crystal & symmetry & case & theory & remark & result \\
\hline
HfNb2IrO8 & Cmmm & - & MACE-MPA-0 (machine-learned potential) & - & compression modulus 234 GPa \\
Au$_{3}$Ag$_{5}$In$_{4}$ & P3m1, No. 156 & neutral antisite silver on the indium sublattice (site 2 of 4), 48-site supercell, all Δμ = 0 relative to the elemental phases & DFT-r2SCAN & - & formation energy -0.01 eV \\
ordered Sc$_{0.75}$Ga$_{0.25}$N & C2/m, No. 12 & neutral vacant gallium site, 32 atoms/cell & DFT-HSE06 & doubtful: the moment doesn't fit the electron count, so bands are partly filled on this k-mesh & calculated largest energy gap near the Fermi level 1.310 eV; calculated energy gap between occupied and unoccupied states 0.000 eV; total spin moment per cell 2.25 μB; largest on-site spin moment 0.352 μB \\
Hf$_{2}$ZrSeTe$_{5}$ & P3m1, No. 156 & yttrium atom occupying a hafnium lattice site (next to 3 Se and 3 Te), dopant: Y, 25% & DFT (LDA) & - & near-Fermi-level density of states (DOS, window half-width ≈ 0.4 eV) 0.326 states/eV per atom \\
ordered Sn$_{0.4375}$Ge$_{0.4375}$Si$_{0.125}$ & P3m1, No. 156 & neutral vacant germanium site (site 3 of 7), 48 atoms/cell & DFT-r2SCAN & doubtful: the moment doesn't fit the electron count, so bands are partly filled on this k-mesh & total spin moment per cell 0.705 μB; largest on-site spin moment 0.102 μB \\
ordered Si$_{0.5}$Ge$_{0.5}$ & Cmc2$_{1}$, No. 36 & bismuth atom occupying a germanium lattice site (next to 3 Ge and 1 Si), 1 of 18 replaced & OFR2 & doubtful: it includes the strain energy of another functional's geometry & ΔE$_{sub}$ 1.24 eV \\
Hg2SnSiAs4 & I-4 & (100) surface, 12.0 Å film & DFT-r2SCAN & - & ⟨d$_{NN}$⟩ 2.485 Å; slab thickness d between the centres of the outermost atoms 12.16 Å; minimum interatomic distance 2.373 Å \\
K$_{3}$CrH$_{6}$ & Fm-3m, No. 225 & neutral native chromium interstitial, 40-site supercell, all Δμ = 0 relative to the elemental phases & DFT-HSE06 & doubtful: it includes the strain energy of another functional's geometry & formation energy 2.96 eV \\
MnFe$_{6}$Pt$_{3}$Ni$_{4}$ & P4mm, No. 99 & - & PET-OMat-S (machine-learned potential) & - & compression modulus 175 GPa \\
ZrVMoGe2 & Pmc21 & - & DFT (LDA) & - & calculated band-gap energy 0.00 eV \\
Mg$_{2}$HgZn$_{2}$Te$_{5}$ & Imm2, No. 44 & (100) face, film thickness 8.9 Å & DFT-HSE06 & - & calculated band-gap energy 2.51 eV \\
RbGdTe$_{4}$ & P4/nbm, No. 125 & (100) face, film thickness 10.1 Å & DFT-PBEsol & - & calculated band-gap energy 0.69 eV \\
PbInGaO$_{4}$ & Imma, No. 74 & - & DFT-HSE06 & - & average distance from Ga to its 6 nearest neighbors 2.029 Å \\
SrMnTeO$_{6}$ & P312, No. 149 & (11-20) face, film thickness 10.2 Å & BEEF-vdW & - & ionization potential 6.01 eV \\
Mg$_{2}$SnSiN$_{4}$ & I-4, No. 82 & aluminum atom occupying a silicon lattice site, doped at 1 in 4, biaxially strained by -1.5% in the (001) plane & DFT-PBEsol & - & ΔE$_{sub}$ 2.36 eV \\
L10 CoNi & - & (110) face, film thickness 5.1 Å & DFT-PBEsol & - & ⟨d$_{NN}$⟩ 2.397 Å; slab thickness d between the centres of the outermost atoms 3.375 Å; minimum interatomic distance 2.390 Å \\
CsSrBiBr$_{6}$ & P312, No. 149 & (11-20) face, film thickness 15.3 Å & DFT-r2SCAN & - & EA 3.53 eV \\
Zr$_{2}$NbBi & P4/mmm, No. 123 & (110) face, film thickness 12.9 Å & HSE03 & - & near-Fermi-level density of states (DOS, window half-width ≈ 0.2 eV) 0.626 states/eV per atom \\
HgZn$_{2}$S$_{2}$Te & Imm2, No. 44 & - & DFT-HSE06 & - & calculated largest energy gap near the Fermi level 0.977 eV; calculated energy gap between occupied and unoccupied states 0.977 eV \\
BiAlO$_{3}$ & Pcca, No. 54 & (001) face, film thickness 9.8 Å & DFT-PBEsol & - & ionization potential 5.84 eV \\
Al$_{2}$O$_{3}$ & Pbcn, No. 60 & indium atom occupying an aluminum lattice site, 1 of 16 replaced & r2SCAN+rVV10 & doubtful: it includes the strain energy of another functional's geometry & ΔE$_{sub}$ 4.43 eV \\
6H-BaFeO$_{3}$ & P6$_{3}$/mmc, No. 194 & sulfur atom occupying an oxygen lattice site (site 2 of 2), 1 of 18 replaced & DFT-PBEsol & - & near-Fermi-level density of states (DOS, window half-width ≈ 0.4 eV) 0.276 states/eV per atom; spin polarization near E$_{F}$ -59.99 %; total spin moment per cell 20 μB; largest on-site spin moment 3.441 μB \\
Hf$_{5}$Si$_{3}$ & P6$_{3}$/mcm, No. 193 & indium atom occupying a silicon lattice site, 1 of 12 replaced & DFT-PBEsol & - & ΔE$_{sub}$ 1.99 eV \\
Y$_{2}$Pd$_{4}$Sn & R-3m, No. 166 & - & PET-OMat-S (machine-learned potential) & - & minimum optical phonon frequency ω$_{min}$ at the Γ point (imaginary modes negative) 65.20 1/cm \\
Ti$_{2}$O$_{3}$ & Pbcn, No. 60 & - & DFT-PBEsol & - & near-Fermi-level density of states (DOS, window half-width ≈ 0.4 eV) 0.722 states/eV per atom \\
B5N4As & I-4m2 & - & DFT-PBEsol & - & near-Fermi-level density of states (DOS, window half-width ≈ 0.4 eV) 0.063 states/eV per atom \\
Cd$_{3}$Zn$_{2}$Se$_{2}$Te$_{3}$ & Imm2, No. 44 & (010) face, film thickness 8.7 Å & DFT-HSE06 & - & surface energy γ 0.25 J m⁻² \\
TiFe$_{2}$Si & Fm-3m, No. 225 & (110) face, film thickness 4.0 Å & r2SCAN+SOC & doubtful & WF 4.02 eV \\
TiTa$_{2}$Si$_{2}$ & P4/mbm, No. 127 & (100) face, film thickness 13.2 Å & DFT-r2SCAN & - & surface energy γ 3.00 J m⁻² \\
La$_{3}$InO$_{6}$ & Cmc2$_{1}$, No. 36 & lead atom occupying an indium lattice site, 1 of 4 replaced & DD-PBE0 & doubtful & calculated largest energy gap near the Fermi level 2.098 eV \\
Ti$_{2}$Rh & I4/mmm, No. 139 & tantalum atom occupying a rhodium lattice site, 1 of 9 replaced & optPBE-vdW & - & ΔE$_{sub}$ 2.50 eV \\
Sr$_{3}$Ga$_{4}$ & Immm, No. 71 & (010) face, film thickness 11.8 Å & DFT-HSE06 & - & calculated band-gap energy 0.00 eV \\